Computed values

Crystal, Space group, Method, Remark, Result, expt.
"tetragonal NbAs(103)/cubic GaP(110) interface, fit 2", -, r²SCAN+rVV10, -, closest atomic contact across the interface 2.35 Å; interfacial dipole 0.292 eV, -
t-ZrO2(001)/tetragonal Zr3GeO8(001) interface, -, r²SCAN+rVV10, -, work of interfacial separation 3.25 J/m^2; closest atomic contact across the interface 2.13 Å; interfacial dipole 0.258 eV, -
"zinc-blende AgI(110)/orthorhombic Ba5Sb4(201) interface, fit 2", -, r²SCAN+rVV10, -, work of interfacial separation 1.09 J/m^2; closest atomic contact across the interface 2.63 Å; interfacial dipole 1.47 eV, -
orthorhombic Ca2Ge(001)/SiO2(001) (P41212) interface, -, r²SCAN+rVV10, -, closest atomic contact across the interface 2.20 Å, -
"cubic Li2Te(110)/half-Heusler YPtSb(100) interface, fit 3", -, r²SCAN+rVV10, -, work of interfacial separation 0.684 J/m^2; closest atomic contact across the interface 2.58 Å; interfacial dipole -0.541 eV, -
cubic KCl(100)/cubic InAs(100), -, r²SCAN+rVV10 with HSE06 band edges, -, ΔEv (KCl relative to InAs) -3.57 eV; ΔEc (KCl relative to InAs) 2.73 eV, -
"cubic NaCl(100)/cubic AlP(110) interface, fit 2", -, r²SCAN+rVV10, -, work of interfacial separation 0.257 J/m^2; closest atomic contact across the interface 2.37 Å; interfacial dipole -1.47 eV, -
Ge(001)–Rh interface, -, r²SCAN with HSE06 band edges, -, n-type barrier height 0.656 eV; p-type barrier height -0.00333 eV, "Rh on Ge: Schottky barrier for electrons 0.4 eV (300 K, n-type)"
HfNiSi, Pnma, r²SCAN, -, theoretical density 10.18 g/cm^3; decomposition energy (negative if stable) -44 meV per atom; cohesive energy 6.14 eV per atom; total DOS at the Fermi energy 0.12 per eV per atom, -
body-centered cubic Nb(110) contact to tetragonal Cu2ZnSiTe4(001), -, r²SCAN+rVV10 with HSE06 band edges, this method failed a lab check: a barrier's change between two metals on one substrate, n-type barrier height 0.563 eV; p-type barrier height 0.315 eV, -
"tetragonal MnIr(101)/rhombohedral Al2O3(01-12) interface, fit 2", -, r²SCAN+rVV10, this method failed a lab check: work of separation, work of interfacial separation 1.64 J/m^2, -
hexagonal ScB2(10-11) contact to tetragonal CuBSe2(101), -, r²SCAN+rVV10 with HSE06 band edges, this method failed a lab check: a barrier's change between two metals on one substrate, n-type barrier height 1.56 eV; p-type barrier height 0.782 eV, -
tetragonal MgF2(100)/orthorhombic YFeO3(001) interface, -, r²SCAN+rVV10, -, work of interfacial separation 1.94 J/m^2; closest atomic contact across the interface 2.02 Å; interfacial dipole 1.36 eV, -
hexagonal AuSn(0001)/cubic BeS(110) interface, -, r²SCAN+rVV10, -, closest atomic contact across the interface 2.35 Å; interfacial dipole -0.713 eV, -
P63/mmc WSe2(0001) on Pmc21 ScAlN2(100) [wurtzite (11-20)], -, r²SCAN+rVV10, -, work of interfacial separation 0.510 J/m^2; closest atomic contact across the interface 2.95 Å; interfacial dipole 0.571 eV, -
"cubic KCl(100)/tetragonal HgI2(001) interface, fit 2", -, r²SCAN+rVV10, -, work of interfacial separation 0.147 J/m^2; closest atomic contact across the interface 3.58 Å; interfacial dipole -0.0647 eV, -
cubic BaZrO3(110)/rhombohedral KErS2(10-14) interface, -, r²SCAN+rVV10, -, work of interfacial separation 0.834 J/m^2; closest atomic contact across the interface 2.14 Å; interfacial dipole -0.252 eV, -
face-centered cubic Al(111)/wurtzite-derived Zn2PN3(100) interface, -, r²SCAN+rVV10, this method failed a lab check: work of separation, work of interfacial separation 1.60 J/m^2, -
monolayer MoS2 on Ta2Se, -, r²SCAN+rVV10, -, unrelaxed work of separation W_sep 0.361 J/m^2; interlayer spacing at the contact 3.27 Å; work function Φ of the contact 3.75 eV; vacuum-level shift ΔE_vac upon sheet adsorption 0.638 eV, -
In2O6Te, P321, r²SCAN+rVV10, -, theoretical density 6.82 g/cm^3; decomposition energy (negative if stable) -91 meV per atom; cohesive energy 4.42 eV per atom, -
orthorhombic Zn2SnO4(010) [spinel (110)]/SiO2(100) (I-42d) interface, -, r²SCAN+rVV10, -, closest atomic contact across the interface 1.61 Å, -
Sb(01-12)/1L GaTe junction, -, r²SCAN+rVV10 with HSE06 band edges, "this method failed a lab check: a barrier's change between two contacts, against spectra", n-type barrier height 0.726 eV; p-type barrier height 1.40 eV, -
Ti(10-11)/1L GeS junction, -, r²SCAN+rVV10 with HSE06 band edges, "the sheet didn't stay whole; this method failed a lab check: a barrier's change between two contacts, against spectra", n-type barrier height 1.22 eV; p-type barrier height 1.18 eV, -
DyScRu4Si2C2, Amm2, r²SCAN, -, theoretical density 7.92 g/cm^3; decomposition energy (negative if stable) 23 meV per atom; total DOS at the Fermi energy 0.46 per eV per atom, -
SiGe(001)–K interface, -, r²SCAN with HSE06 band edges, -, n-type barrier height 0.924 eV; p-type barrier height 0.110 eV, -
cubic TaIr3(111)/monoclinic Nb2O5(100) interface, -, r²SCAN+rVV10, this method failed a lab check: work of separation, work of interfacial separation 2.22 J/m^2, -
Ia-3 Sc2O3(110) on F-43m BeTe(110), -, r²SCAN+rVV10 with HSE06 band edges, -, ΔEv (Sc2O3 relative to BeTe) -2.44 eV; ΔEc (Sc2O3 relative to BeTe) 0.860 eV, -
hexagonal K3Sb(0001)/cubic Xe(100) interface, -, r²SCAN+rVV10, -, work of interfacial separation 0.0967 J/m^2; closest atomic contact across the interface 3.72 Å; interfacial dipole 0.140 eV, -
monoclinic InGa3N4(010) [wurtzite (11-20)]/tetragonal AlInAs2(100) [zincblende (110)] interface, -, r²SCAN+rVV10, -, work of interfacial separation 1.50 J/m^2; closest atomic contact across the interface 1.83 Å; interfacial dipole -0.314 eV, -
K2BaCaNb2O8, P-3m1, r²SCAN, -, heat of formation -2.9 eV per atom, -
GeHf2Os3, R-3m, r²SCAN, -, K0 245 GPa, -
cubic NaCl(100)/monoclinic Al2O3(100), -, r²SCAN+rVV10 with HSE06 band edges, -, ΔEv (NaCl relative to Al2O3) 0.0338 eV; ΔEc (NaCl relative to Al2O3) 0.0811 eV, -